DFT results

We ran r²SCAN+U on orthorhombic MnTaV2O8 in Cmmm, No. 65 and found that its average QTAIM charge of Mn is 1.88 e, its average QTAIM charge of Ta is 3.07 e, its average QTAIM charge of V is 2.25 e and its average QTAIM charge of O is -1.18 e.

We ran r²SCAN+rVV10 on orthorhombic Tl4I3F in Immm, No. 71 and found that its m_h* along b is 0.40 m0, its m*_h,a is 0.45 m0 and its hole effective mass along the c axis is 0.62 m0.

We ran r²SCAN+rVV10 on trigonal Sb4AsTe7 in P-3m1, No. 164 and found that its Sb 5s projected DOS at the Fermi level (states/eV per Sb atom) is 0.029, its Sb 5p projected DOS at the Fermi level (states/eV per Sb atom) is 0.39, its As 4s projected DOS at the Fermi level (states/eV per As atom) is 0.002, its As 4p projected DOS at the Fermi level (states/eV per As atom) is 1.11, its Te 5s projected DOS at the Fermi level (states/eV per Te atom) is 0.034 and its Te 5p projected DOS at the Fermi level (states/eV per Te atom) is 0.24.

We ran DFT-r2SCAN on orthorhombic V3PtC in Imma, No. 74 and found that its absolute local spin moment on V including SOC is 0.65 μB.

We ran DFT-r2SCAN on orthorhombic La2Pd5Cu5 in Pmmm, No. 47 and found that its average QTAIM charge of La is 1.60 e, its average QTAIM charge of Pd is -0.56 e and its average QTAIM charge of Cu is -0.08 e.

We ran DFT-r2SCAN on LaRu2SiC in Cmcm and found that its unscreened intraband plasma energy is 3.41 eV, its smallest principal value of unscreened ħω_p is 2.70 eV, its energy of the lowest-lying plasmon is 15.89 eV, its solar energy absorption of an opaque layer is 47 %, its VLT (10 nm film) is 26 % and its spectral width of the indefinite-permittivity range is 0.00 eV.

We ran DFT-r2SCAN on tetragonal TaFeRu2 in P4/mmm, No. 123 and found that its Ta 5d orbital occupancy per atom is 3.8, its occupied Ta 5d band center relative to the Fermi level is -3.55 eV, its Fe 3d orbital occupancy per atom is 6.4, its occupied Fe 3d band center relative to the Fermi level is -4.03 eV, its Ru 4d orbital occupancy per atom is 7.4 and its occupied Ru 4d band center relative to the Fermi level is -3.08 eV.

We ran DFT-r2SCAN on Sc3Ru4Sn in R-3m and found that its Sn 5p orbital occupancy per atom is 2.7 and its occupied Sn 5p band center relative to the Fermi level is -3.68 eV.

When orthorhombic TiRh4Ir in Cmmm, No. 65 is calculated with DFT-r2SCAN, the average Bader volume of Ti is 8.5 Å3, the average Bader volume of Rh is 14.6 Å3 and the average Bader volume of Ir is 16.9 Å3.

We ran DFT-r2SCAN on orthorhombic TiAl2 in Cmmm, No. 65 and found that its Ti-site V_zz is 1.86 ×10²¹ V/m², its titanium electric field gradient (EFG) asymmetry parameter is 0.84, its magnitude of C_Q(Ti) is 11.1 MHz and its highest-frequency Ti NQR line is 2.20 MHz.

We ran DFT-r2SCAN on monoclinic KCuPO4·H2O in P21/c, No. 14 and found that its effective electron mass in the b direction is 5.5 m0 and its effective mass of electrons along the crystallographic c axis is 20 m0.

When monoclinic Ca8AgIn2 in C2/m, No. 12 is calculated with DFT-r2SCAN, the bulk modulus is 26 GPa.

We ran r²SCAN shifted to the HSE06 gap on K2HgCdF6 in P21/c and found that its absorption threshold for vertical transitions at α = 1 μm⁻¹ is 5.63 eV, its calculated offset of the absorption onset above the band gap is 1.73 eV, its absorption threshold for vertical transitions at α = 10 μm⁻¹ is 5.90 eV, its optical absorption coefficient for vertical transitions at a wavelength of 589 nm is 0.00 per μm and its ideal solar cell efficiency for a 0.5 μm thick absorber with direct absorption only is 0.0 %.

We ran DFT-r2SCAN on monoclinic Rb6Te2O9 in C2/c, No. 15 and found that its electron DOS mass m_de is 0.79 m0, its effective density of states for electrons at T = 300 K is 1.8e+19 cm⁻³, its energy offset of the second conduction band from the first is 0.48 eV, its m_h is 26 m0, its hole DOS mass m_dh is 12 m0 and its effective density of states in the valence band at 300 K is 1e+21 cm⁻³.

When KLiWS4 in P21/m is calculated with r²SCAN+rVV10 shifted to the HSE06 gap, the calculated offset of the absorption onset above the band gap is 0.42 eV, the absorption threshold for vertical transitions at α = 10 μm⁻¹ is 3.03 eV, the optical absorption coefficient for vertical transitions at a wavelength of 589 nm is 0.00 per μm and the ideal solar cell efficiency for a 0.5 μm thick absorber with direct absorption only is 5.9 %.

We ran r²SCAN+rVV10 on NH4BC4N4 in I41/a and found that its in-plane electron effective mass m*_ab is 13 m0 and its effective mass of electrons along the crystallographic c axis is 27 m0.

When orthorhombic Pd2IrO6 in Pnnm, No. 58 is calculated with DFT-r2SCAN, the Pd 4d projected DOS at the Fermi level (states/eV per Pd atom) is 0.26, the Ir 5d projected DOS at the Fermi level (states/eV per Ir atom) is 0.39 and the O 2p projected DOS at the Fermi level (states/eV per O atom) is 0.13.

We ran DFT-r2SCAN on tetragonal Mg4IrCu in I422, No. 97 and found that its ΔE_f is -0.28 eV/atom.

When tetragonal Sc2OsGa in P4/mmm, No. 123 is calculated with DFT-r2SCAN, the Sc-site V_zz is 0.09 ×10²¹ V/m², the scandium electric field gradient (EFG) asymmetry parameter is 0.00, the magnitude of C_Q(Sc) is 0.497 MHz, the highest-frequency Sc NQR line is 0.107 MHz, the Ga-site V_zz is -0.43 ×10²¹ V/m² and the gallium electric field gradient (EFG) asymmetry parameter is 0.00.

We ran DFT-r2SCAN on Heusler LiNi2Ge in Fm-3m and found that its plasma frequency ω_p is 6.52 eV, its Fermi velocity v_F (rms) is 5.53 ×10⁵ m/s and its ρλ is 6.74 ×10⁻¹⁶ Ω m².

We ran DFT-r2SCAN on tetragonal TiV2Fe3 in P4/mmm, No. 123 and found that its reflectivity (450 nm) is 50 %, its reflectivity (550 nm) is 48 %, its reflectivity (633 nm) is 50 % and its reflectivity (650 nm) is 51 %.

When orthorhombic GaAlO3 in Pna21, No. 33 is calculated with DFT-r2SCAN, the conduction-band effective mass is 0.34 m0.

When BaCu3Ti4O12 in Im-3 is calculated with DFT-r2SCAN, the bulk modulus is 220 GPa.

When rhombohedral RBBF (RbBe2(BO3)F2) in R32, No. 155 is calculated with DFT-r2SCAN, the average Bader volume of Rb is 26.2 Å3, the average Bader volume of Be is 1.3 Å3, the average Bader volume of B is 1.7 Å3, the average Bader volume of O is 15.3 Å3 and the average Bader volume of F is 17.1 Å3.